Simulation summary

The (11-20) surface of Li2YO6I [R-3] (10.3 Å film) was studied in SG4 (remark: doubtful: it includes the strain energy of another functional's geometry), where its surface energy γ equals 1.32 J/m².
Within PET-OMat-S (machine-learned potential), the (010) facet of monoclinic In3GaNAs3 [Cm] (8.1 Å thick film) is found to have a surface energy γ of 0.36 J/m².
Within PET-OMAD-S (machine-learned potential), the (110) facet of cubic CuSn2 [Fm-3m] (11.3 Å thick film) is found to have a surface energy γ of 0.59 J/m².
The (010) surface of Li3SbNi2O6 [C2/m] (13.4 Å film) was studied in HSE06, where its surface energy γ equals 1.23 J/m².
Within HSE06, the (110) surface of GaInAs2 [Pmc21] (10.7 Å film) is found to have a surface energy γ of 0.49 J/m².
The (010) facet of orthorhombic Pd6Cu5Ge [Cmmm] (12.6 Å thick film) was studied in HSE06 (remark: doubtful: it includes the strain energy of another functional's geometry), where its surface energy γ equals 1.38 J/m².
The (100) surface of YNbAsO [P4/nmm] (7.9 Å film) was studied in HISS (remark: doubtful: it includes the strain energy of another functional's geometry), where its surface energy γ equals 1.63 J/m².
Within GAM, the (100) facet of orthorhombic ScCuB [Cmcm] (5.1 Å thick film) (remark: doubtful: it includes the strain energy of another functional's geometry) is found to have a surface energy γ of 2.19 J/m².
The (100) facet of monoclinic CaLa2Ru [C2/m] (12.6 Å thick film) was studied in PBEsol, where its surface energy γ equals 0.48 J/m².
Within PBEsol, the (001) facet of monoclinic Y3Cu4Si2 [C2/m] (7.7 Å thick film) is found to have a surface energy γ of 1.30 J/m².
Within HSE06, the (11-20) facet of rhombohedral Mg3La2Zn3 [R3m] (7.5 Å thick film) (remark: doubtful: it includes the strain energy of another functional's geometry) is found to have a surface energy γ of 0.95 J/m².
Within LDA, the (10-10) facet of rhombohedral SrMgPd2 [R-3m] (7.8 Å thick film) (remark: doubtful: it includes the strain energy of another functional's geometry) is found to have a surface energy γ of 1.21 J/m².
The (101) facet of tetragonal ZrW4Mo5 [P4/mmm] (12.4 Å thick film) was studied in r2SCAN, where its surface energy γ equals 3.43 J/m².
Within LDA, the (10-10) facet of rhombohedral CaCu2Si [R-3m] (7.1 Å thick film) (remark: doubtful: it includes the strain energy of another functional's geometry) is found to have a surface energy γ of 1.54 J/m².
Within SevenNet-0 (machine-learned potential), the (110) facet of tetragonal Pd4NiAl5 [P4/mmm] (4.2 Å thick film) is found to have a surface energy γ of 1.24 J/m².
Within LDA, the (100) facet of tetragonal ZrTiCu [P4/nmm] (4.6 Å thick film) (remark: doubtful: it includes the strain energy of another functional's geometry) is found to have a surface energy γ of 2.24 J/m².
Within HSE06, the (110) facet of tetragonal Rh8Cu [I4/mmm] (5.6 Å thick film) (remark: doubtful: it includes the strain energy of another functional's geometry) is found to have a surface energy γ of 2.32 J/m².
Within r2SCAN, the (101) facet of tetragonal ScSnTe [P4/nmm] (11.1 Å thick film) is found to have a surface energy γ of 0.64 J/m².
The (110) facet of cubic V3Ir [Fm-3m] (6.3 Å thick film) was studied in r2SCAN, where its surface energy γ equals 3.03 J/m².
Within PET-MAD-S 1.6 (machine-learned potential), the (100) facet of orthorhombic Hf2Zr3Rh3 [Immm] (8.5 Å thick film) is found to have a surface energy γ of 2.29 J/m².
The (010) facet of orthorhombic Ga3NP2 [Imm2] (16.4 Å thick film) was studied in r2SCAN+rVV10, where its surface energy γ equals 1.07 J/m².
The (100) facet of monoclinic Ta3W2Mo [P2/m] (5.6 Å thick film) was studied in optB88-vdW (remark: doubtful: it includes the strain energy of another functional's geometry), where its surface energy γ equals 3.33 J/m².
The (11-20) facet of rhombohedral InGa4P2Sb3 [R3m] (6.3 Å thick film) was studied in LDA (remark: doubtful: it includes the strain energy of another functional's geometry), where its surface energy γ equals 0.69 J/m².
The (001) facet of tetragonal NbMn4P2 [P42/mnm] (7.2 Å thick film) was studied in HISS (remark: doubtful: it includes the strain energy of another functional's geometry), where its surface energy γ equals 2.67 J/m².
The (100) facet of tetragonal LaRh4Ge2 [P42/mnm] (11.6 Å thick film) was studied in BEEF-vdW (remark: doubtful: it includes the strain energy of another functional's geometry), where its surface energy γ equals 1.65 J/m².
The (010) facet of monoclinic Pb3SnS4 [P21/m] (6.2 Å thick film) was studied in SCAN+rVV10 (remark: doubtful: it includes the strain energy of another functional's geometry), where its surface energy γ equals 0.54 J/m².
Within r2SCAN+SOC, the (11-20) surface of B4PAsSb2 [R3m] (5.2 Å film) (remark: doubtful: it includes the strain energy of another functional's geometry) is found to have a surface energy γ of 1.28 J/m².
The (100) facet of orthorhombic Cr2CoC [Pnma] (7.7 Å thick film) was studied in PBEsol, where its surface energy γ equals 3.69 J/m².
The (010) facet of orthorhombic La3Pt2NiZnSn2 [Amm2] (19.4 Å thick film) was studied in HSEsol (remark: doubtful: it includes the strain energy of another functional's geometry), where its surface energy γ equals 1.16 J/m².
The (10-10) surface of ScCuGe [P-62m] (11.1 Å film) was studied in PBEsol, where its surface energy γ equals 1.87 J/m².
Within HSE06, the (11-20) facet of trigonal MgCd2SSe2 [P3m1] (3.9 Å thick film) (remark: doubtful: it includes the strain energy of another functional's geometry) is found to have a surface energy γ of 0.26 J/m².
Within HSE06, the (010) surface of Hf2Mo3Si4 [P21/c] (13.4 Å film) (remark: doubtful: it includes the strain energy of another functional's geometry) is found to have a surface energy γ of 2.39 J/m².